MACE-MPA-0 (machine-learned potential) run on Ti5Cr2C2N5 [R3m] finished: incompressibility = 246 GPa